[r²SCAN-L] AlAsO4 in F-43m: formation energy = -1.98 eV per atom [experimental value: AlAsO4 (P3121): formation enthalpy = -1431.1 kJ/mol (298.15 K)]